compound; system; theory; remark; result
amorphous In-Ga-Zn-O (In:Ga:Zn = 5:1:3); "O atom (bonded to 3 In and 1 Zn; 3.58 Å from the defect) at interstitial H (charge +1; as a hydroxyl; nearest metals Zn at 2.2 Å, Ga at 2.5 Å, In at 2.7 Å, In at 2.7 Å and In at 2.7 Å)"; DFT-r2SCAN; "such values missed their lab check; a learned potential made the glass; the structure isn't a minimum in HSE06"; "¹⁷O QCC (C_Q) -2.51 MHz; electric-field-gradient (EFG) asymmetry η 0.33"
elementary step cyclo[CH₂CH₂CH₂CH₂CH]* → cyclo[CH₂CH₂CH₂CHCH]* + H* on the Al/Rh-terminated RhAl(110) surface; -; r²SCAN+rVV10//rev-vdW-DF2; the same calculation in rev-vdW-DF2 missed its lab check; transition-state energy relative to the adsorbed reactant 0.32 eV